First-principles data

transition structure of the aqueous acid hydrolysis (H3O⁺) of In-N in the InF2(H2O)-NHIn(OH)2(H2O) model cluster of InN, 3 further explicit waters, etchant at 1 mol/L, hydrolysis; at this point: In-N breaks and H transfer | B3LYP-D4/C-PCM | In-N distance (bond to the leaving group): 2.890 Å | magnitude of the imaginary frequency: 178 cm-1